Computed values

tetragonal BaO2 (space group I4/mmm), (001) surface, 10.4 Å film
functional: MS2
remark: doubtful: it includes the strain energy of another functional's geometry
surface energy per unit area: 0.30 J/m^2

CaAg(001) (space group Cmcm, no. 63), 4.7 Å slab
functional: PBE
surface energy per unit area: 0.63 J/m^2

WMo2(10-10) (space group P-3m1, no. 164), 11.5 Å slab
functional: PBE
remark: doubtful: it includes the strain energy of another functional's geometry
surface energy per unit area: 3.00 J/m^2

D0c Pt3Al(101), 8.9 Å slab
functional: MEAM (force field)
remark: doubtful
surface energy per unit area: 1.77 J/m^2

V3B4(100) (space group Immm, no. 71), 5.9 Å slab
functional: MACE-MPA-0 (machine-learned potential)
surface energy per unit area: 3.68 J/m^2

In5GaAs6 (space group Cm), (010) surface, 13.0 Å film
functional: r2SCAN
remark: doubtful: it includes the strain energy of another functional's geometry
surface energy per unit area: 0.58 J/m^2

CdSnO3(001) (space group C2/m, no. 12), 21.1 Å slab
functional: PBEsol
surface energy per unit area: 0.97 J/m^2

SrCu2Sb2 (space group P4/nmm), (100) surface, 4.5 Å film
functional: r2SCAN+D4
remark: doubtful: it includes the strain energy of another functional's geometry
surface energy per unit area: 0.70 J/m^2

TiNiSi2(100) (space group Pmn21, no. 31), 5.7 Å slab
functional: r2SCAN+rVV10
remark: doubtful: it includes the strain energy of another functional's geometry
surface energy per unit area: 1.79 J/m^2

CoNi2Al3(100) (space group Cmmm, no. 65), 8.1 Å slab
functional: MEAM (force field)
surface energy per unit area: 1.49 J/m^2

In4P2AsSb (space group Cm), (010) surface, 10.7 Å film
functional: PET-OMat-S (machine-learned potential)
surface energy per unit area: 0.42 J/m^2

CsCl-type SiRu(110) (space group Pm-3m, no. 221), 4.1 Å slab
functional: r2SCAN
surface energy per unit area: 1.90 J/m^2

scrutinyite-type SnO2(001), 5.3 Å slab
functional: PBEsol
surface energy per unit area: 1.41 J/m^2

PbF2(111) (space group Fm-3m, no. 225), 6.8 Å slab
functional: PET-OMat-S (machine-learned potential)
surface energy per unit area: 0.19 J/m^2

NaLiCl2 (space group R-3m), (11-20) surface, 9.4 Å film
functional: PBE+D3(BJ)
remark: doubtful: it includes the strain energy of another functional's geometry
surface energy per unit area: 0.51 J/m^2

ordered Hf0.5Ti0.5O2(100) (space group I-4m2, no. 119), 9.7 Å slab
functional: LDA
surface energy per unit area: 1.12 J/m^2